At the DFT-PBE level, a neutral O vacancy in scheelite-type LuVO4 (I41/a) (24-atom cell) shows an average outward relaxation of the first-neighbor shell around the defect of 0.107 Å and a maximum change in position of a host atom of 0.253 Å.

According to PBE+D3(BJ), the neutral v_Ga defect (site 3 of 4) in Ga4TeSe3 (P3m1, trigonal) (32 atoms per supercell) has an average outward relaxation of the first-neighbor shell around the defect of -0.426 Å and a maximum change in position of a host atom of 0.826 Å.

According to DFT-PBEsol, the neutral v_Ge defect in GeSiO4 (I4_1md, tetragonal) (48 atoms per supercell) has an average outward relaxation of the first-neighbor shell around the defect of 0.060 Å and a maximum change in position of a host atom of 0.134 Å.

According to DFT-PBE, the neutral v_O defect (next to 2 Ta) in K2TaNbO6 (P4mm, tetragonal) (30 atoms per supercell) has an average outward relaxation of the first-neighbor shell around the defect of 0.133 Å and a maximum change in position of a host atom of 0.167 Å.

According to DFT-PBE, a neutral C vacancy (next to 1 Nb, 2 Ta and 3 Ti) in Ti2NbTa2C5 (C2/m) (30-atom cell) has an average outward relaxation of the first-neighbor shell around the defect of 0.106 Å and a maximum change in position of a host atom of 0.116 Å.

At the DFT-r2SCAN level, the neutral As_Al defect (next to 2 As and 2 Sb) in GaAl4As3Sb2 (Cm, monoclinic) (30 atoms per supercell) shows an average outward relaxation of the first-neighbor shell around the defect of 0.129 Å and a maximum change in position of a host atom of 0.240 Å.

According to DFT-r2SCAN, a neutral Sc-on-Mg antisite in MgScGaO4 (R3m) (28-atom cell) has an average outward relaxation of the first-neighbor shell around the defect of 0.009 Å and a maximum change in position of a host atom of 0.075 Å.

According to DFT-PBEsol, the neutral v_Si defect in Ni3Si (P4/mmm, tetragonal) (+2% biaxial strain in the (001) plane, 32-atom supercell) has an average outward relaxation of the first-neighbor shell around the defect of 0.011 Å and a maximum change in position of a host atom of 0.077 Å.

At the DFT-PBE level, the neutral v_Al defect (site 3 of 4) in Ta3Al5 (Pmmm, orthorhombic) (32 atoms per supercell) shows an average outward relaxation of the first-neighbor shell around the defect of -0.030 Å and a maximum change in position of a host atom of 0.102 Å.

At the DFT-PBE level, the neutral v_Ga defect (site 2 of 3) in InGa3Al2N6 (P3m1, trigonal) (36 atoms per supercell) shows an average outward relaxation of the first-neighbor shell around the defect of 0.242 Å and a maximum change in position of a host atom of 0.253 Å.

At the DFT-PBEsol level, the neutral v_N defect (6-fold site) in Ti2SnN3Br (P4/mmm, tetragonal) (28 atoms per supercell) shows an average outward relaxation of the first-neighbor shell around the defect of -0.042 Å and a maximum change in position of a host atom of 0.099 Å.

According to DFT-PBEsol, the neutral Sc_Ru defect in ScRu (R-3m, rhombohedral) (+2% biaxial strain in the (111) plane, 32-atom supercell) has an average outward relaxation of the first-neighbor shell around the defect of 0.127 Å and a maximum change in position of a host atom of 0.141 Å.